Crystal	Theory	Remark	Formation energy referenced to solid Rh and gas-phase CH4 and H2 [eV]
Rh(C2H4)Cp adsorbed on Si-terminated MnP-type RhSi(011) (axes b < a < c)	rev-vdW-DF2	this method missed its lab check	6.45